First-principles data

With RPBE + a Boltzmann size-effect model, we obtain for TiRuP [P-62m, no. 189] ((0001)-oriented single crystal, current direction [11-20], completely diffuse boundary scattering at the surfaces) (remark: not checked against measurements; its bulk resistivity comes from a calculation that missed its lab check; the phonons aren't converged; the lattice has imaginary phonons at 295 K in one or more functionals; the mean free path is too short for Boltzmann transport to be reliable) a thin-film resistivity at 295 K and 5 nm thickness of 837 μΩ·cm, a thin-film resistivity at 295 K and 10 nm thickness of 818 μΩ·cm and a thin-film resistivity at 295 K and 20 nm thickness of 808 μΩ·cm. Calculations on WPt₂ [Immm, no. 71] (single-crystalline, (100) top surface, in-plane current with I ⟂ [010], specularity parameter p = 0 at all surfaces) with r2SCAN + a Boltzmann size-effect model (remark: not checked against measurements; its bulk resistivity comes from a calculation that missed its lab check) yield a thin-film resistivity at 295 K and 5 nm thickness of 62.6 μΩ·cm, a thin-film resistivity at 295 K and 10 nm thickness of 50.4 μΩ·cm and a thin-film resistivity at 295 K and 20 nm thickness of 43.9 μΩ·cm. With r2SCAN + a Boltzmann size-effect model, we obtain for Ta3B4 [Immm] ((111) top surface, current along [1-10], single crystal with fully diffuse surfaces) (remark: not checked against measurements; its bulk resistivity comes from a calculation that missed its lab check) a thin-film resistivity at 295 K and 5 nm thickness of 16.5 μΩ·cm, a thin-film resistivity at 295 K and 10 nm thickness of 12.8 μΩ·cm and a thin-film resistivity at 295 K and 20 nm thickness of 10.8 μΩ·cm. Calculations on Lu₂Au₂In [P4/mbm, no. 127] ((110)-oriented single crystal, current direction [001], completely diffuse boundary scattering at the surfaces) with RPBE + a Boltzmann size-effect model (remark: not checked against measurements; its bulk resistivity comes from a calculation that missed its lab check; the phonons aren't converged; the lattice has imaginary phonons at 295 K in one or more functionals) yield a thin-film resistivity at 295 K and 5 nm thickness of 26.5 μΩ·cm, a thin-film resistivity at 295 K and 10 nm thickness of 24.8 μΩ·cm and a thin-film resistivity at 295 K and 20 nm thickness of 24.0 μΩ·cm. Calculations on LuCu₂ [Imma, no. 74] (single-crystalline, (001) top surface, in-plane current with I ⟂ [100], specularity parameter p = 0 at all surfaces) with r2SCAN + a Boltzmann size-effect model (remark: not checked against measurements; its bulk resistivity comes from a calculation that missed its lab check) yield a thin-film resistivity at 295 K and 5 nm thickness of 30.2 μΩ·cm, a thin-film resistivity at 295 K and 10 nm thickness of 26.0 μΩ·cm and a thin-film resistivity at 295 K and 20 nm thickness of 23.6 μΩ·cm.